Computed values

amorphous In-Zn oxide (In:Zn = 1:1), O atom (bonded to 3 In; 2.07 Å from the defect) at interstitial H (charge +1; as a hydroxyl; nearest metals Zn at 2.3 Å, Zn at 2.5 Å, In at 2.7 Å, Zn at 2.7 Å and In at 2.9 Å)
functional: r2SCAN meta-GGA
remark: such values missed their lab check; a learned potential made the glass; includes a lasting rearrangement of the glass
electric quadrupole coupling constant C_Q of the O-17 nucleus: 5.13 MHz
quadrupolar asymmetry parameter η_Q: 0.23

low-density a-InGaZnO4 model with ρ = 5.24 g·cm⁻³, O atom (bonded to 1 In, 1 Ga and 1 Zn; 3.89 Å from the defect) at interstitial H (charge +1; as a hydroxyl; nearest metals Zn at 2.5 Å, Zn at 2.6 Å, Zn at 2.6 Å, In at 2.7 Å and In at 3.2 Å)
functional: LAK on r2SCAN geometries
remark: such values missed their lab check; a learned potential made the glass; includes a lasting rearrangement of the glass
electric quadrupole coupling constant C_Q of the O-17 nucleus: 5.18 MHz

gaseous WMe3, name: trimethyltungsten
functional: ωB97X-D3(BJ)
distance from central W to ligand C: 2.107 Å
smallest ∠(C–W–C): 116 degrees
θ_max(C–W–C): 117 degrees

gaseous SiH(CF3), name: hydrido(trifluoromethyl)silicon
functional: ωB97M-V//ωB97X-D3(BJ)
√⟨r²⟩ of the orbital emptied upon vertical ionization: 1.7 Å

diamond-cubic Ge in Fd-3m, interstitial H, in its lowest form at each charge
functional: HSE06 hybrid DFT
defect relaxation volume in charge state +1 at E_F = E_VBM: 12.5 Å³
relaxation volume at charge +1, Fermi level at the bottom of the conduction band: 20.7 Å³
change in formation energy per unit tensile biaxial strain in the (001) plane for charge state +1 with the Fermi level at the valence band maximum: -74 meV/%
lowest slope of formation energy vs. tensile strain among defect orientations, uniaxial stress along [110], charge +1, Fermi level at the valence band maximum: -50 meV/%
max ∂E_form/∂ε for [110] uniaxial stress, tension positive, maximum taken over orientations, charge state q = +1, ε_F = VBM: -22 meV/%

diamond (Fd-3m) with N on 0.781% of the C sites (1.4×10²¹ cm⁻³), periodic array of neutral dopants, at the undoped r2SCAN lattice, site symmetry 3m, no spin-orbit coupling
functional: LAK on r2SCAN geometries
remark: not checked against measurements
theoretical mean height above the valence band edge of the minority-spin impurity band in the forbidden gap: 4.44 eV
theoretical bottom of the in-gap minority-spin impurity band, measured from the valence band maximum: 4.12 eV
theoretical upper limit of the minority-spin band of impurity gap states above the valence-band maximum (VBM): 4.66 eV
minority-spin in-gap impurity band filling: 0.0 %
weight of the minority-spin in-gap impurity states on the N site: 17 %
weight on the first coordination shell of N of the minority-spin impurity band (IB) within the bandgap: 40 %

H2O2 + Zn(OH)(OSn(OH)3)(H2O)2 → Sn(OH)3(OOH) + Zn(OH)2(H2O)2 in aqueous solution, 1 M in pure H2O, no dissociation, no explicit solvent waters
functional: PBE0-D3(BJ)/SMD//B3LYP-D4
remark: checked against only a few measurements
reaction free energy at 25 °C: 22.4 kJ mol⁻¹

amorphous indium-zinc oxide (2:1 In:Zn), In atom (bonded to 5 O; 3.99 Å from the defect) at interstitial H (charge -1; as a hydroxyl; nearest metals Zn at 2.2 Å, In at 2.6 Å, Zn at 2.9 Å, In at 3.1 Å and In at 3.1 Å)
functional: HSE06 on r2SCAN geometries
remark: such values missed their lab check, which had only other elements; a learned potential made the glass; the structure isn't a minimum in HSE06; it may ionize in a larger cell; metals trap two of the electrons, and in HSE06 such forms are almost never as stable as charge +1; includes a lasting rearrangement of the glass
C_Q(¹¹⁵In): 196 MHz

bare (001) surface of the monoclinic polymorph of WO3, ordered monolayer of the phosphonic acid C11H25O3P (R-PO(OH)2 → RPO3H* + H*, R = undecyl, H* on a surface anion)
functional: r2SCAN+rVV10 on rev-vdW-DF2 geometries
remark: not checked against measurements; a small difference, which magnifies errors; at one density or more, protons moved, so the layer isn't quite the equation's product
ΔE per added molecule (1.84 → 3.69 molecules/nm², ΔE < 0 favorable): -2.9 eV

reaction of adsorbed CoCl2 with adsorbed BH2 to form adsorbed CoCl and BH2Cl on Co(0001)
functional: harmonic transition-state theory on optB88-vdW//rev-vdW-DF2
remark: the same calculation in rev-vdW-DF2 missed its lab check on barriers; the saddle is only one stage's, and another may be higher; DFT didn't follow the whole path
log10 of the forward rate coefficient in s⁻¹ per surface site at 200 °C, for unit coverages of the reactants: 6.2
log10 of the forward rate coefficient in s⁻¹ per surface site at 300 °C, for unit coverages of the reactants: 7.3
log10 of the forward rate coefficient in s⁻¹ per surface site at 400 °C, for unit coverages of the reactants: 8.0
common logarithm of the rate constant of the back reaction in s⁻¹ per site, at 300 °C and unit coverages: 10.9

In-Ga-Zn oxide (amorphous, 2:1:1 metal atomic ratio), Ga atom (bonded to 5 O; 3.48 Å from the defect) at interstitial H (charge +1; as a hydroxyl; nearest metals In at 2.6 Å, Ga at 2.6 Å, In at 2.7 Å, Ga at 2.8 Å and In at 2.8 Å)
functional: HSE06 on r2SCAN geometries
remark: such values missed their lab check; a learned potential made the glass
C_Q(⁷¹Ga): -8.1 MHz

reaction PF2Cl⁺(g) → PF2(g) + Cl⁺(g)
functional: ωB97M-V//ωB97X-D3(BJ)
remark: not checked against measurements
dissociation energy D_0: 6.04 eV

Al3Y in P63/mmc, Y on Al's site paired with one Al vacancy
functional: DFT (PBEsol)
remark: the same calculation in r2SCAN missed its lab check on diffusion in compounds
basal-plane migration energy: 2.33 eV
basal-plane diffusion activation energy Q, E_f + E_m, stoichiometric composition at 300 °C: 5.46 eV
E_m along c: 1.41 eV
Q∥c (formation plus migration), stoichiometric crystal at 300 °C: 4.54 eV

Pca2₁ Hf0.5Zr0.5O2 with 6.25% Gd on cation sites, compensated by vacancies on 1.56% of O sites, coherently strained (001) film, +1% biaxial, disorder represented by one Hf15Zr15Gd2O63 quasirandom cell, single ferroelectric domain, 1-axis long, 3-axis parallel to the fluorite-referenced polarization
functional: DFT (PBEsol)
remark: not checked against measurements
clamped-film piezoelectric coefficient d33,f along the film normal: -4.85 pm/V

Si(110) covered with hydrogen except at the reacting site, band of the antisymmetric stretch of H bonded to Ge and Si (one mode per cell) at the reacting site after the step GeH3* → GeH* + H2(g) (at two bonded surface atoms (Si-GeH3 and Si-H)), slab model with a cell area of 1.3 nm²
functional: rev-vdW-DF2
remark: not checked against measurements; the product may have lower forms
IR intensity per cell with the field normal to the surface: 38 km/mol

alpha-quartz silica in No. 154, fluorine–aluminum complex (F(O)–Al(Si)), charge -1, spin 1/2, about C1 symmetry, nucleus: O with 2 Si at 1.60 to 1.65 Å, 1.65 Å from the atom with the most spin
functional: DD-PBE0 on HSE06 geometries
remark: this charge is never the stable one
isotropic hyperfine parameter a for ¹⁷O: -57.7 MHz
anisotropic ¹⁷O hyperfine coupling constant b (A∥ = a + 2b): -3.46 MHz
C_Q(¹⁷O): -5.84 MHz
Voronoi atomic spin population ρ: 0.026 electrons

3C-silicon carbide in No. 216, silicon–carbon divacancy (V(Si)–V(C)), 3C polytype, charge -1, spin 1/2, about Cs symmetry, nucleus: C with 4 Si at 1.88 to 1.91 Å, 2.94 Å from the atom with the most spin, mean of 2 alike
functional: PBEsol on HSE06 geometries
carbon-13 contact hyperfine coupling: 12.0 MHz
axial component b of the carbon-13 hyperfine tensor (A∥ = a + 2b): 3.59 MHz
Voronoi atomic spin population ρ: 0.034 electrons

adsorbate-free Cu (111) facet, C atom (bonded to 2 H and C, and to Cu of the surface; one of 2 alike) of intact adsorbed C2H4, 1.14 nm⁻² coverage
functional: RPBE ΔSCF on r2SCAN+rVV10 geometries
C 1s core-level binding energy relative to E_F (calibrated against one experimental peak): 283.99 eV

CNC(CH3)(O)NC adsorbed on Ni(111)
functional: rev-vdW-DF2
nearest-neighbour C_ads–Ni_surf distance: 1.86 Å
nearest-neighbour O_ads–Ni_surf distance: 1.88 Å
d_max(C-N) within the adsorbate: 1.53 Å
intra-adsorbate C–C bond length: 1.51 Å
intramolecular C–O bond length of the adsorbed species: 1.35 Å

O vacancy in a stack of monoclinic HfO2(001) sandwiched between Ti3AlC(001) electrodes, interface 2, m-HfO2 side, 4.9 Å from the electrode's surface plane, site bonded to 3 Hf, 7.5×10¹³ /cm²
functional: r2SCAN meta-GGA
remark: one site in one model; not checked against measurements
E_form (E_F = electrode Fermi level, μ referenced to molecular O2): 6.77 eV
energy cost of moving oxygen from this site to an interstitial site deep in the electrode (negative when favourable): 2.61 eV
ΔE(O at this site + existing V_C in electrode → O on the C site), negative if downhill: 1.15 eV
O transfer energy from this site to the nearer interface (negative = favourable): 1.38 eV

HfO2(-111) (monoclinic, clean surface), Si atom (in C4H12NSi; bonded to 2 H and N, and to O of the surface) of reacted SiH2(NHtBu)2 (split into C4H12NSi (on Hf and O) and C4H10N (on Hf)), 0.76 nm⁻² coverage
functional: r2SCAN ΔSCF on r2SCAN+rVV10 geometries
remark: its lab check passed, but had no case like this; other products may be lower
binding energy E_b of the silicon 2p3/2 level with respect to the vacuum level of the surface without adsorbates (calibrated to one measured line): 107.15 eV

an isolated pair of neutral Nb and Lu atoms, lowest electronic state found, spin-unrestricted
functional: scalar-relativistic MP2
remark: unlike r2SCAN's
net number of unpaired electrons at 1.4 Å: 2
net number of unpaired electrons at 1.5 Å: 2
net number of unpaired electrons at 1.6 Å: 2

aqueous oxidation of the Si-Si bond of SiH2(OH)-SiH2CH3 (a cluster model of carbon-doped silicon) by peracetic acid, 3 additional explicit water molecules, 1 M etchant, stepwise oxidation
functional: ωB97M-V/SMD//B3LYP-D4
remark: this method missed its lab check
electronic part (gas phase) of the Gibbs activation barrier at 25 °C: 34.4 kJ mol⁻¹
implicit-solvent correction to the activation free energy at 25 °C: -12.8 kJ mol⁻¹
ΔZPVE term in ΔG‡ (25 °C): 3.5 kJ mol⁻¹
thermal contribution to the activation enthalpy (excluding zero-point energy) at 25 °C: 2.6 kJ mol⁻¹
−TΔS contribution to ΔG‡ at 25 °C: 46.6 kJ mol⁻¹

W(110) with 8.0 O per nm² on its terrace, etch step *WO2 + *O → WO3(g) (the W is an adatom, and takes O from the terrace), 1.13 nm² cell
functional: transition-state theory on r2SCAN+rVV10
remark: not checked against measurements; a higher saddle may lie on the way; the products lie above the transition state
log10(k/s⁻¹) for barrier crossing at 25 °C: -0.4
log10(k/s⁻¹) for barrier crossing at 250 °C: 5.5
log10(k/s⁻¹) for barrier crossing at 600 °C: 8.6

AlRe2 in No. 139, rhenium antisite on the aluminum site (Re(Al))
functional: RPBE + dilute-defect thermodynamics
remark: not checked against measurements
effective defect formation energy in the stoichiometric compound at low temperature: 1.30 eV

bare Mo(110), reaction MoO2Cl2 → MoO2Cl* + Cl* at a full inhibitor layer of hexafluoroacetylacetone (enol) (bound by Hhfac → C5HO2F6* + ½ H2; 2.6 per nm²), less one molecule per cell,, 1.54 nm² cell, gas at 10 Pa
functional: transition-state theory on optB88-vdW//r2SCAN+rVV10
remark: not checked against measurements; with estimated vibrations
log10 of the rate constant from the adsorbed state in s⁻¹ at 400 °C: 11.9

wurtzite aluminum nitride in No. 186, osmium dopant on an aluminum site (Os(Al)), charge-state-specific ground-state geometry
functional: DD-r2SCAN
remark: not checked against measurements
defect relaxation volume in charge state +1 at E_F = E_VBM: 3.7 Å³
relaxation volume at charge +1, Fermi level at the bottom of the conduction band: 10.7 Å³
change in formation energy per unit tensile biaxial strain in the (001) plane for charge state +1 with the Fermi level at the valence band maximum: -56 meV/%
strain derivative of the defect formation energy under uniaxial tension along [100], charge state +1, Fermi level at the VBM: -20 meV/%

bare (0001) face of ruthenium, reaction RuO4 → RuO3* + O* at a full inhibitor layer of methanesulfonic acid (bound by MeSO3H → CH3SO3* + ½ H2; 5.7 per nm²), less one molecule per cell,, 1.57 nm² periodic slab model
functional: r2SCAN+rVV10
remark: not checked against measurements; from a constrained structure, not a true saddle; the inhibitors move aside, over an unknown barrier
TS energy relative to separated reactants: -2.29 eV
activation barrier from the adsorbed state: 0.94 eV
TS energy on the inhibited surface relative to that on the uninhibited surface, each at its best site: 2.97 eV

diamond (carbon), substitutional gallium impurity (Ga(C)), total spin moment of 1 μB in the 0 charge state and 0 μB in the -1 charge state
functional: DD-r2SCAN
ΔQ in the one-dimensional configuration coordinate diagram (0/-1): 0.52 amu^½ Å
max. atomic displacement, 0/-1: 0.05 Å

amorphous In-Ga-Zn oxide (In:Ga:Zn = 1:1:2), O atom (of a hydroxyl; neighbours Zn at 1.93 Å (which has 4 O), Zn at 2.05 Å (5 O), Zn at 2.06 Å (4 O); H at 0.984 Å; 0.98 Å from the defect) at interstitial H (charge +1; as a hydroxyl; nearest metals Zn at 2.3 Å, Zn at 2.6 Å, Zn at 2.6 Å, In at 2.7 Å and In at 2.8 Å)
functional: LAK on r2SCAN geometries
remark: such values missed their lab check; a learned potential made the glass
electric quadrupole coupling constant C_Q of the O-17 nucleus: -5.42 MHz
quadrupolar asymmetry parameter η_Q: 0.33

substitutional vanadium (V on Mo) in free-standing 1L 2H-MoS2
functional: r2SCAN+rVV10
remark: not checked against measurements
charge-neutral formation energy with respect to bcc vanadium and bcc molybdenum: 0.21 eV

the reaction CH3NC(CH3)(O)NCH3* → CH3NC(CH3)O* + CH3N* on Rh(111)
functional: optB88-vdW//rev-vdW-DF2
remark: the same calculation in rev-vdW-DF2 missed its lab check
forward activation barrier from the adsorbed reactant: 0.24 eV